Computed values

ordered Ga₀.₄Al₀.₆As (112̄0) surface (No. 8), 8.0 Å thick layer by r2SCAN → electron affinity 4.06 eV
ordered PbS₀.₅Se₀.₅ (110) surface (No. 123), 12.2 Å thick layer by PBE → electron affinity 3.32 eV
hafnium silicate (110) surface (No. 216), 11.7 Å thick layer by LDA (remark: doubtful: it includes the strain energy of another functional's geometry) → surface energy 1.66 J/m2
W2S3Se (Pmc21), sheet, 1 layer by rev-vdW-DF2 → calculated band gap 1.82 eV
SrCu2S2 (I4/mmm), (101) surface, 10.7 Å film by r²SCAN+D3(BJ)-ATM → ionization energy 4.53 eV
ordered Sc₀.₅In₀.₅N (No. 123), neutral V(N) (next to 4 In and 2 Sc), 32 atoms per supercell by LDA → calculated gap between filled and empty levels 0.000 eV
Pb3C2Ge (P3m1) by PBE → density of states within about 0.4 eV of the Fermi level 0.264 states/eV per atom
MoTaS₄ (No. 187), As(S) (next to 3 Mo), substitution level 1/36 by PBE+D3(BJ) (remark: doubtful) → density of states within about 0.4 eV of the Fermi level 0.395 states/eV per atom
InAu₃ (100) surface (No. 59), 7.1 Å thick layer by SevenNet-0 (machine-learned potential) → surface energy 0.35 J/m2
ordered GaTe₀.₂₅Se₀.₇₅, atomically thin sheet by PBEsol → energy of mixing from GaTe and GaSe as such sheets 13.96 meV/atom
L10 PdNi (P4/mmm), (110) surface, 3.8 Å film by PBEsol → density of states within about 0.2 eV of the Fermi level 1.693 states/eV per atom, spin polarisation near the Fermi level -71.94 %, largest spin moment on one atom 0.913 μB
WZrC (112̄0) surface (No. 156), 6.2 Å thick layer by PBEsol → calculated band gap 0.00 eV